| Compound | Space group | Theory | Result |
|---|---|---|---|
| AlAsSe3 | Cmc21 | r2SCAN+rVV10 | electron effective mass 0.40 m_e |
| CaAgSb | Pnma | r2SCAN with spin-orbit coupling | inversion energy by r2SCAN (negative if inverted) 0.73 eV |